At the one-shot HSE06 on r2SCAN+rVV10 orbitals and geometries level, a free-standing TiO₂(001) thin film (rutile, P42/mnm, 7 cation layers) (bare) (remark: not checked against measurements; one-shot gaps come out too wide in this compound; the k-mesh can miss a band edge) shows an electron affinity from the bulk CBM, averaged over both surfaces of 2.59 eV.
According to r2SCAN+rVV10, a free-standing (100) film of 2 cation layers cut from cubic (Fm-3m) ZrO2 (bare, held to its symmetry) (remark: not checked against measurements; keeps its phase only while its symmetry is held; the k-mesh can miss a band edge) has an electron affinity from the bulk CBM, averaged over both surfaces of 4.59 eV.
At the HSE06 on r2SCAN+rVV10 geometries level, an unsupported 2-cation-layer HfO₂ (100) slab cleaved from the antipolar Pbca phase (indexed on a 10.0 × 5.2 × 5.0 Å cell, bare) (remark: not checked against measurements; the k-mesh can miss a band edge) shows an electron affinity from the bulk CBM, averaged over both surfaces of 2.22 eV.
According to one-shot HSE06 on r2SCAN+rVV10 orbitals and geometries, a free-standing (001) film of 8 cation layers cut from monoclinic (P21/c) Hf0.5Zr0.5O2 (Hf and Zr in alternate planes, in-plane lattice relaxed, with areas as cut, bare) (remark: not checked against measurements; the k-mesh can miss a band edge) has a bulk-based electron affinity of the surface with the higher vacuum level of 3.17 eV and a bulk-referenced electron affinity (lower-vacuum-level side) of 2.99 eV.
According to r2SCAN+rVV10, an unsupported (100) nanosheet of 6 cation layers taken from the θ polymorph of Al₂O₃ (C2/m) (indexed on a 11.8 × 2.9 × 5.6 Å cell, 2×1 cell, with 2 H2O taken up on each face per 33 Å² cell) (remark: not checked against measurements; sensitive to the arrangement of H; the k-mesh can miss a band edge) has an electron affinity from the bulk CBM, averaged over both surfaces of 0.47 eV.